DFT results

| compound | system | method | remark | rhodium 4d content of the orbital containing the added electron in the rearranged negative ion [%] | carbon 2p content of the orbital containing the added electron in the rearranged negative ion [%] | rhodium 5s content of the orbital containing the added electron in the rearranged negative ion [%] | r_rms of the excess-electron orbital (rearranged anion) [Å] |
|---|---|---|---|---|---|---|---|
| gaseous RhCp(chd) | name: (1,3-cyclohexadiene)(cyclopentadienyl)rhodium | ωB97M-V//ωB97X-D3(BJ) | the ion is at best metastable | 56 | 33 | 7 | 1.9 |